DFT results

| Compound | Space group | System | Method | Remark | Result |
|---|---|---|---|---|---|
| HfPtCuSi2 | I-4m2 | - | AM05 | - | density of states within about 0.2 eV of the Fermi energy 0.244 states/eV per atom |
| Ti4AuInN2 | P-6m2 | - | optB88-vdW | - | density of states within about 0.2 eV of the Fermi energy 0.576 states/eV per atom |
| MgY2Rh2 | Immm | at 1.5 GPa | r2SCAN meta-GGA | - | density of states within about 0.2 eV of the Fermi energy 0.498 states/eV per atom |
| NiAuPb2 | P-3m1 | -3.6% biaxial strain in the (10-10) plane | N12-SX | - | density of states within about 0.2 eV of the Fermi energy 0.374 states/eV per atom; Fermi-surface average of v_F 10.29 10⁵ m/s |
| Ta2Si3Ge5 | R3m | - | SCAN+rVV10 | - | density of states within about 0.2 eV of the Fermi energy 0.528 states/eV per atom |
| Sr2IrRhIn4 | Amm2 | - | DFT-LDA | - | density of states within about 0.2 eV of the Fermi energy 0.545 states/eV per atom |
| Ti2CuAl3 | Pm | - | BEEF-vdW | - | density of states within about 0.2 eV of the Fermi energy 0.557 states/eV per atom |
| Sc3Ru2Al | P4/mmm | - | r2SCAN meta-GGA | - | density of states within about 0.2 eV of the Fermi energy 0.468 states/eV per atom; isotropically averaged Drude plasma energy 5.048 eV; bare in-plane plasma frequency ω_p,ab 5.544 eV; c-axis Drude plasma frequency 3.869 eV; mean ρ_0 × λ over crystal directions 12.00 10⁻¹⁶ Ω m²; (ρλ)_ab 10.04 10⁻¹⁶ Ω m² |
| Hf3VCN2 | I4mm | - | r2SCAN+rVV10 | - | density of states within about 0.2 eV of the Fermi energy 0.471 states/eV per atom |
| ScZr4NbSi4 | P4/m | - | rev-vdW-DF2 | - | density of states within about 0.2 eV of the Fermi energy 0.759 states/eV per atom |
| MoPdNi2Ge2 | P4mm | -1.5% uniaxial strain along [001], other dimensions held | GGA-PBEsol | - | density of states within about 0.2 eV of the Fermi energy 0.817 states/eV per atom; total energy per atom referenced to zero strain 3.014 meV/atom; uniaxial stress (tension positive) -4.997 GPa |
| Rh2Ga2Ge | P-3m1 | on the lattice of Co2Ga2Ge | GGA-PBEsol | - | density of states within about 0.2 eV of the Fermi energy 0.360 states/eV per atom |
| Zr2NbIr2 | Immm | - | vdW-DF2 | doubtful: the average over energy may be far from the value at the Fermi level itself, and can even change the other way | density of states within about 0.2 eV of the Fermi energy 0.975 states/eV per atom |
| Ti5Al2 | C2/m | at 3 GPa | r2SCAN meta-GGA | doubtful: the average over energy may be far from the value at the Fermi level itself, and can even change the other way | density of states within about 0.2 eV of the Fermi energy 0.920 states/eV per atom |
| NiCu2 | I4/mmm | on the lattice of PdCu2 | optPBE-vdW | - | density of states within about 0.2 eV of the Fermi energy 0.583 states/eV per atom; Fermi-surface average of v_F 4.137 10⁵ m/s |
| Ag3UO4 | I4/mmm | - | r2SCAN meta-GGA | doubtful | density of states within about 0.2 eV of the Fermi energy 0.157 states/eV per atom; spin polarisation in the vicinity of the Fermi level 69.54 % |